Calculated properties

* pristine Cu(111) after an uptake of 1.5 S atoms nm⁻², recoil ejection of CuS from the surface, single trajectory, E_recoil = 9.019 eV, whole-group kick of CuS (shared ligands counted) outward along the surface normal, 9 Cu-Cu + 2 S-Cu anchoring bonds, Cu depth 1.60 Å below the highest atom, 0.66 nm² cell at 0 K: r2SCAN molecular dynamics vertical displacement of CuS at 13.61 fs 0.570 Å, vertical displacement of CuS at 26.54 fs 1.06 Å, vertical displacement of CuS at 39.99 fs 1.53 Å, vertical displacement of CuS at 57.45 fs 2.06 Å, vertical displacement of CuS at 74.33 fs 2.52 Å, vertical displacement of CuS at 95.02 fs 3.00 Å